Computed values

We ran rev-vdW-DF2 on AsO2 (Pmna) (at 6 GPa) and found that its density of states within about 0.4 eV of the Fermi energy is 0.033 states/eV per atom. We ran r2SCAN on Ni₃GeSi₂ (Pmm2) and found that its density of states within about 0.4 eV of the Fermi energy is 0.283 states/eV per atom. When GePb₁₁ (P31m) is calculated with r2SCAN, the density of states within about 0.4 eV of the Fermi energy is 0.348 states/eV per atom. We ran rSCAN on NbSi (P6₃/mmc) and found that its density of states within about 0.4 eV of the Fermi energy is 0.567 states/eV per atom. When Zr₅Ti₃Co₂Ag₆ (I4mm) (at 10 GPa) is calculated with r2SCAN, the density of states within about 0.4 eV of the Fermi energy is 0.860 states/eV per atom, the near-EF spin polarization is 15.71 % and the largest local magnetic moment (spin contribution) is 1.265 μB. We ran HSE06 on Ti₂CoRuGe₂ (Pmc2₁) and found that its density of states within about 0.4 eV of the Fermi energy is 0.401 states/eV per atom. When FeSi₅ (I4/mcm) is calculated with LDA, the density of states within about 0.4 eV of the Fermi energy is 0.495 states/eV per atom. When Ir₃PtPd₃Al (C2/c) (on the lattice of Ni3PtPd3Al) is calculated with BEEF-vdW, the density of states within about 0.4 eV of the Fermi energy is 0.873 states/eV per atom. We ran N12-SX on ZrTiSi₄ (P1̄) and found that its density of states within about 0.4 eV of the Fermi energy is 0.204 states/eV per atom. When NbO₂ (P2₁/c) is calculated with PBEsol, the density of states within about 0.4 eV of the Fermi energy is 0.168 states/eV per atom. When Fe2NiPdTe8 (C2/m) (on the lattice of Fe2PdPtTe8) is calculated with GAM, the density of states within about 0.4 eV of the Fermi energy is 0.783 states/eV per atom, the near-EF spin polarization is -38.43 % and the largest local magnetic moment (spin contribution) is 1.672 μB. We ran MS-PBEl on Sc₅Co₄Sb (P4/mmm) (no spin) and found that its density of states within about 0.4 eV of the Fermi energy is 0.521 states/eV per atom. When Ba2SrAl2SnO9 (P-3m1) (+2.25% biaxial strain in the (0001) plane) is calculated with r2SCAN (remark: doubtful: the average over energy may be far from the value at the Fermi level itself, and can even change the other way), the density of states within about 0.4 eV of the Fermi energy is 0.680 states/eV per atom. When Au₇AgPdSn₃ (Imm2) is calculated with optB88-vdW, the density of states within about 0.4 eV of the Fermi energy is 0.290 states/eV per atom. We ran PBEsol on Pb₂Sn₂MgCdTe₆ (C2) and found that its density of states within about 0.4 eV of the Fermi energy is 0.166 states/eV per atom. When Hf₂Ir₂Co₂InGa (P4̄m2) (P-4m2 order with 33% unlike pairs) is calculated with r2SCAN, the density of states within about 0.4 eV of the Fermi energy is 0.578 states/eV per atom. We ran HSE06 on Zr4MoGa (P4/mcc) and found that its density of states within about 0.4 eV of the Fermi energy is 0.760 states/eV per atom, its shear modulus (VRH average) is 37.77 GPa, its polycrystalline Young's modulus (Hill) is 102.6 GPa, its elastic stiffness c11 is 171.8 GPa, its elastic stiffness c12 is 100.8 GPa and its elastic stiffness c13 is 91.19 GPa. We ran MS-B86bl on TaO₃ (Pm3̄m) and found that its density of states within about 0.4 eV of the Fermi energy is 0.717 states/eV per atom. We ran revTPSS on Pt₃O₈ (R3̄) (+2% biaxial strain in the (0001) plane) and found that its density of states within about 0.4 eV of the Fermi energy is 0.656 states/eV per atom. We ran MS1 on NbMoCo (Cm) and found that its density of states within about 0.4 eV of the Fermi energy is 0.962 states/eV per atom. When Ba5SrLa2Cd8 (I4/mmm) is calculated with HSE12, the density of states within about 0.4 eV of the Fermi energy is 0.701 states/eV per atom. We ran MS2 on Sn₉Si₇ (P3m1) (+0.75% biaxial strain in the (0001) plane) and found that its density of states within about 0.4 eV of the Fermi energy is 0.140 states/eV per atom. When Ca₃HfCrO₇ (I4mm) is calculated with PBEsol, the density of states within about 0.4 eV of the Fermi energy is 0.273 states/eV per atom, the near-EF spin polarization is 98.78 % and the largest local magnetic moment (spin contribution) is 1.815 μB. We ran HSE06 on Sc4CSeS2 (Imma) (Imma order with 62% unlike pairs) and found that its density of states within about 0.4 eV of the Fermi energy is 0.264 states/eV per atom. We ran HSEsol on HfTaNb2Ni4Si8 (I4mm) (no spin) and found that its density of states within about 0.4 eV of the Fermi energy is 0.457 states/eV per atom. We ran rSCAN on MgNi₂O₄ (I4₁/a) (no spin) and found that its density of states within about 0.4 eV of the Fermi energy is 0.967 states/eV per atom. We ran WC on CGe8Si3 (P3m1) and found that its density of states within about 0.4 eV of the Fermi energy is 0.115 states/eV per atom. We ran PBEsol on Ca8Pd5AuZn2 (Fmm2) (Fmm2 order with 50% unlike pairs) and found that its density of states within about 0.4 eV of the Fermi energy is 0.480 states/eV per atom and its configurational energy relative to the ordered Fmm2 structure containing 33% unlike pairs is 14.61 meV atom⁻¹. We ran LDA on Hf₃Ta₂WN₆ (P3m1) (+3% uniaxial strain along [11-20]) and found that its density of states within about 0.4 eV of the Fermi energy is 0.341 states/eV per atom. We ran HSE12 on Hf₃TiRh₄Si₄ (Pm) and found that its density of states within about 0.4 eV of the Fermi energy is 0.455 states/eV per atom. We ran mBEEF on Nb₄CuTe₈ (F4̄3m) (on the lattice of V4CuTe8) and found that its density of states within about 0.4 eV of the Fermi energy is 0.768 states/eV per atom. Experiment gives UPd2Ge2 (I4/mmm) an ordered moment of 2 μB (ThCr2Si2 type, for U). We ran r²SCAN+SOC on UPd₂Ge₂ (I4/mmm) and found that its density of states within about 0.4 eV of the Fermi energy is 0.921 states/eV per atom, its largest local magnetic moment (spin contribution) is 2.376 μB and its maximum magnitude of the site-projected orbital moment is 1.393 μB.